DFT results

| compound | space group | system | theory | ionization potential (IP) [eV] |
|---|---|---|---|---|
| Ag2In2TeSe3 | C2, #5 | (1 1 0) facet, Se-terminated, with In beneath, from the bulk band edges | r2SCAN+rVV10 | 5.62 |